1. threefold-coordinated As bonded to two N and one O, in place of a Si dangling bond, near the Si4O5N2/Si(001) interface, 1.9 Å from interface 1 on the amorphous Si4O5N2 side: HISS (remark: one site in one model; shallow levels aren't counted) stable charge across the gap of Si 0.00 e
2. transition structure for formation of WHF5 and GeH3F via gas-phase ligand exchange of WF6 with GeH4, on the singlet potential energy surface: ωB97X-D3(BJ) magnitude of the imaginary frequency 297 cm-1, W-Ge distance (additional bond between the two reactants) 3.14 Å, W-Ge Mayer bond order (additional bond between the two reactants) 0.16, total Hirshfeld charge on the first reactant's atoms -0.21 e